PBE+D3 run on Sb2SSeTe, sheet, two layers, parallel, Te over Sb (remark: doubtful) finished: ionization potential (IP) = 5.8 eV
DFT (r2SCAN) run on mercury lead oxide (HgPbO3) [#167] finished: computed VBM–CBM gap = 0.0 eV
DFT (LDA) run on In2Ga2Sb3P [P-42m], 2 + 2 superlattice finished: formation enthalpy = -0.1 eV atom⁻¹
PBE+D3(BJ) run on bismuth telluride (Bi2Te3), 2D form, bilayer, 180° twist, Te on top of Te finished: electron affinity (EA) = 4.3 eV